Simulation summary

Ge2SiAs3 (C2/m)
functional: G0W0 from HSE06 with spin-orbit coupling
E_inv (G0W0, negative for inverted bands): 1.63 eV
G0W0 class margin: 1.63 eV

YIrGe (Pnma)
functional: G0W0 from HSE06 with spin-orbit coupling
E_inv (G0W0, negative for inverted bands): 0.32 eV
G0W0 class margin: 0.32 eV

rock-salt LaAs
functional: G0W0 from HSE06 with spin-orbit coupling
E_inv (G0W0, negative for inverted bands): 0.41 eV
G0W0 class margin: 0.41 eV

GeAs2Te4 (R-3m)
functional: G0W0 from HSE06 with spin-orbit coupling
E_inv (G0W0, negative for inverted bands): 0.47 eV
G0W0 class margin: 0.47 eV

CdIn4P4Se (I-4)
functional: G0W0 from HSE06 with spin-orbit coupling
E_inv (G0W0, negative for inverted bands): 1.44 eV
G0W0 class margin: 1.44 eV

ordered GaSb0.125As0.875 (F-43m)
functional: G0W0 from HSE06 with spin-orbit coupling
E_inv (G0W0, negative for inverted bands): 1.06 eV
G0W0 class margin: 1.06 eV